Computed values

crystal, space group, theory, remark, calculated onset above band gap [eV], onset of direct absorption at 10 per μm [eV], direct absorption at 589 nm [per μm], efficiency of an ideal solar cell 0.5 μm thick by direct absorption [%]
monoclinic HoLa2Tl3Te6, "C2/m, #12", r2SCAN+rVV10 shifted to the HSE06 gap, 4f levels left out, 1.18, 2.86, 0.022, 6.4
triclinic W2TiAlO8, "P-1, #2", r2SCAN+U shifted to the HSE06 gap, -, 0.26, 1.86, 16, 25.0
RbAg2NbBr8, P-1, r2SCAN+rVV10 shifted to the HSE06 gap, -, 0.00, 1.31, 20, 24.6
tetragonal BeHgS2, "I-42d, #122", r2SCAN shifted to the HSE06 gap, -, 0.13, 3.50, 0.00, 10.4
FeP4, C2221, r2SCAN shifted to the HSE06 gap, -, 0.39, 2.62, 0.00, 14.2
monoclinic Sc2Tl3SbS6, "C2/m, #12", r2SCAN shifted to the HSE06 gap, -, 0.43, 2.12, 9.5, 20.4
monoclinic UBaK2Te4, "P2/m, #10", r2SCAN+rVV10 shifted to the HSE06 gap, -, 0.71, 2.70, 0.41, 11.7
monoclinic UAg3Br2Cl6, "C2/m, #12", r2SCAN+U shifted to the HSE06 gap, -, 0.09, 2.99, 7.9, 22.4